Calculated properties

compound	symmetry	system	functional	remark	result
CMgN2	R-3m, no. 166	selenium substitutional on nitrogen, site fraction 1/32	vdW-DF2	-	total spin moment per cell 1 μ_B; maximum local spin moment 0.261 μ_B
FeMn2S4	Cm	-	PBEsol	-	maximum local spin moment 3.280 μ_B
B2 RuV	-	manganese substitutional on vanadium, site fraction 1/16	r²SCAN	doubtful: the cells may be in different spin or electronic states, so their differences needn't come from the stated change	relative change in volume per atom 1.000 %
perovskite GaO3Y	Pnma, no. 62	-	PBEsol	-	calculated largest Eg near the Fermi energy 4.008 eV; calculated occupied-unoccupied gap 4.008 eV
Li2MgS2Se2Si	C2, no. 5	-	optB88-vdW	-	electron effective mass 0.27 m0
HfPt7 intermetallic	I4/mmm, no. 139	(100) surface, 7.9 Å slab	r²SCAN	-	⟨dNN⟩ 2.730 angstrom; distance between the top and bottom atomic planes of the slab 5.986 angstrom; shortest interatomic distance 2.698 angstrom
Pt5AgZn6 intermetallic	Cmmm, no. 65	(010) surface, 6.0 Å slab	r²SCAN	doubtful	E_vac − EF 4.79 eV
beta-MoB	Cmcm	(100) surface, 4.7 Å film	vdW-DF3-opt2	-	E_vac − EF 4.65 eV
Ti2N	P-31m	(10-11) surface, 12.9 Å film	r²SCAN	-	specific surface energy 2.41 J/m2
Bi2STeI2	Pm	sheet, 3 layers	GW (G₀W₀@PBEsol)	-	calculated energy band gap 1.49 eV
Ru6NiAl7	R-3	Si substituting for Al (next to 1 Ni and 7 Ru), 1 in 14	HSE06	-	average DOS within approximately ±0.4 eV of the Fermi level 0.323 states/eV per atom
Fe5Pt6Ni intermetallic	Cmmm, no. 65	neutral iron vacancy defect (site 1 of 3), 36-atom supercell, elemental reference states	MACE-MPA-0 (machine-learned potential)	-	formation enthalpy 1.44 eV
magnesium yttrium germanide (MgYGe)	I4/mmm, no. 139	aluminum substitutional on germanium, site fraction 1/10	r²SCAN	-	lattice parameter a 4.192 angstrom; c-axis length 15.31 angstrom; average bond length at the dopant site (9 nearest neighbors) 3.001 angstrom; relative change in volume per atom 0.833 %
Li5Sc3 intermetallic	Cmmm, no. 65	-	HSE06	-	K0 29 GPa
TaCo4Al5	P4/mmm	(110) surface, 4.0 Å film	WC	doubtful: it includes the strain energy of another functional's geometry	specific surface energy 2.51 J/m2
Tl4SSe	P-1	-	PET-MAD-S 1.6 (machine-learned potential)	-	isotropic shear modulus μ (Hill approximation) 9.33 GPa; E_VRH 23.88 GPa; Poisson's ratio (Hill) 0.280; aggregate compressional wave velocity VP 1.949 km/s; transverse wave speed cT in a polycrystalline solid 1.077 km/s; Debye temperature (elastic) 112.6 K